First-principles data

Within r2SCAN, Mn2Ba2Sb2O (P6_3/mmc) (remark: not the ground state) is found to have a ΔH_f of -1.37 eV atom⁻¹.

4H-ZnS was studied in LDA (remark: doubtful: it includes the strain energy of another functional's geometry), where its ΔH_f equals -0.88 eV atom⁻¹. In experiments on ZnS (sphalerite, F-43m), the formation enthalpy is -202.9 kJ/mol (298 K).

Al2Ni6Tm3 (Im-3m) was studied in PBE, where its ΔH_f equals -0.60 eV atom⁻¹.

Within SCAN, AlCuCoTi (P4mm) is found to have a ΔH_f of -0.42 eV atom⁻¹.

Within MACE-MPA-0 (machine-learned potential), RuCaO3 (Imma) is found to have a ΔH_f of -1.94 eV atom⁻¹.

SrSiSb (R3) was studied in r2SCAN (remark: doubtful: it includes the strain energy of another functional's geometry), where its ΔH_f equals -0.41 eV atom⁻¹.

Within PBE, Pb2HfBa3O9 (P4/mmm) is found to have a ΔH_f of -2.20 eV atom⁻¹.

Within r2SCAN, LiBaTeF (P4/nmm) (remark: doubtful: it includes the strain energy of another functional's geometry) is found to have a ΔH_f of -2.54 eV atom⁻¹.

Within PBEsol, Co9Ta2Ti (P4/mmm) is found to have a ΔH_f of -0.28 eV atom⁻¹.

NiSBr (Pmmn) was studied in rev-vdW-DF2, where its ΔH_f equals -0.52 eV atom⁻¹.

W2NbTaSe8 (P-6m2) was studied in LDA, where its ΔH_f equals -0.72 eV atom⁻¹.

Within SevenNet-0 (machine-learned potential), double perovskite CuSr2TeO6 is found to have a ΔH_f of -1.84 eV atom⁻¹.